HfTa2Co3Zn6 (Cmm2), on the lattice of HfTa2Rh3Zn6
functional: HSE06 hybrid DFT
electronic density of states near the Fermi level (within about 0.4 eV): 0.434 states/eV per atom

RbPbBi (P6_3mc), +3% (11-20) biaxial strain
functional: GGA-PBEsol
mean atomic volume: 43.0 Å³/atom

ordered K0.5Rb0.5CdIrCl6 (C2), under uniaxial strain of +1% in the [100] direction
functional: r2SCAN meta-GGA
unit-cell parameter a: 15.66 Å
lattice parameter b: 11.32 Å
c lattice constant: 6.524 Å
density ρ: 3.673 g/cm^3
average nearest-neighbour interatomic distance: 2.484 Å
smallest first-neighbour distance of rubidium: 3.222 Å

C15Bi2O15W3 (P-1), at 1.5 GPa
functional: HSE06 hybrid DFT
theoretical E_g^dir: 2.712 eV

WRu (Pm-3m)
functional: HSE06 hybrid DFT
electronic density of states near the Fermi level (within about 0.2 eV): 0.786 states/eV per atom
spin polarization ratio near the Fermi energy: 40.72 %
largest on-site spin moment: 0.958 Bohr magnetons

calcium zirconium selenide (Pnma)
functional: HSE06 hybrid DFT
theoretical band gap: 1.05 eV

Zr2TiTe6 (C2/m)
functional: vdW-DF2
electronic density of states near the Fermi level (within about 0.2 eV): 0.350 states/eV per atom

CaCo2P2 (I4/mmm)
functional: GGA-PBEsol
magnetic moment: 0.21 μ_B/atom

Mg3Y2CuAu (P1)
functional: HSE06 hybrid DFT
theoretical band gap: 0.00 eV

WMoAs2Br2 (P3m1)
functional: r2SCAN+D3(BJ)
electron band mass: 0.50 m_0

MgPbZn2Se4 (I-42m)
functional: r2SCAN meta-GGA
C11: 61.17 GPa
C12: 44.49 GPa
C13: 44.09 GPa
C33: 66.42 GPa
C44: -6.02 GPa

Ti4InPbN2 (P-6m2)
functional: r2SCAN-L
mean atomic volume: 14.9 Å³/atom